hydroxylated (-111) face of monoclinic-phase HfO2 bearing 2.3 terminal and 2.3 bridging OH groups per square nanometer, surface Hf atom (bonded to 6 O, and to F of the adsorbate; 1.9 Å below the adsorbate-free surface's top heavy atom) beside intact adsorbed HF, adsorbate coverage of 0.76 per nm² by r²SCAN ΔSCF on r²SCAN+rVV10 geometries (remark: its lab check passed, but had no case like this; at best metastable, as a reacted form is lower; less sure for a transition metal in a compound) → Hf 4f7/2 core-level shift with respect to the substrate line 0.30 eV, initial-state contribution to the Hf 4f7/2 core-level shift relative to the substrate peak 0.19 eV, core-hole screening contribution to the Hf 4f7/2 BE shift relative to the substrate signal 0.11 eV